DFT results

Task: estimate the MACE-MPA-0 (machine-learned potential) result for N3Ti2W in #164.
Answer: formation energy per atom -1.2 eV atom⁻¹

Q: What does r2SCAN give for TaNbCo4 in R-3m (spins ferromagnetic) (remark: doubtful: it includes the strain energy of another functional's geometry)?
A: The formation energy per atom is -0.1 eV atom⁻¹.